Calculated properties

PBE run on PdSi₂Ti (Pmn2₁, No. 31), (010) surface plane, slab thickness = 11.4 Å (remark: doubtful: it includes the strain energy of another functional's geometry) finished: surface energy σ = 0.8 J m⁻²
PBEsol run on F₁₂ORb₂Zr₃ (R3̄m, No. 166), Rbᵢ⁰, 36-site supercell finished: maximum atomic displacement in the host lattice = 0.804 Å
PBEsol run on In2PSb (R3m), Pb substituting for In (next to 1 P and 3 Sb), 1 in 14 (remark: doubtful) finished: electronic DOS in a window of about ±0.4 eV centered on the Fermi energy = 0.138 states/eV per atom
r2SCAN run on ordered Mo₀.₅W₀.₅S₂, S_W⁰ in a sheet, 36-site supercell (remark: doubtful) finished: calculated maximum bandgap in the neighbourhood of the Fermi energy = 0.545 eV
PBE run on ordered Ta₀.₇₅Nb₀.₂₅C (P4/mmm, No. 123), (110) surface plane, slab thickness = 9.0 Å finished: calculated Eg = 0.0 eV
PBEsol run on RbF (Fm-3m), (001) surface, 13.7 Å film (remark: doubtful: it includes the strain energy of another functional's geometry) finished: surface energy σ = 0.2 J m⁻²
HSEsol run on HfSi2C3 (Cmc21), (110) surface, 5.0 Å film finished: IP = 4.1 eV
PW91 run on NbRu2Al (Fm-3m) finished: electronic DOS in a window of about ±0.2 eV centered on the Fermi energy = 0.072 states/eV per atom
SevenNet-0 (machine-learned potential) run on BaCoNiO₅Sr (Pmmm, No. 47) (remark: doubtful: the cell and its end members may not have kept one structure) finished: formation energy referenced to the P4/mmm phases of Sr₂CoNiO₅ and Ba₂CoNiO₅ = 7.204 meV per atom
SevenNet-0 (machine-learned potential) run on Ge3SiO8 (Immm), neutral O vacancy (site 2 of 3), 36-atom cell, from the pure elements finished: E_form = 4.5 eV
r2SCAN run on Cd2PbHg3S3Se3 (P31m) (remark: doubtful: it includes the strain energy of another functional's geometry) finished: formation energy referenced to the P3m1 phases of CdHgSSe and PbHgSSe = -6.059 meV per atom
PBE+D3(BJ) run on Al₂GaIn₉Se₉Te₃ (P31m, No. 157) (remark: doubtful: the gap is so narrow that the bands may be inverted) finished: hole effective mass (harmonic mean over directions) = 0.297 mₑ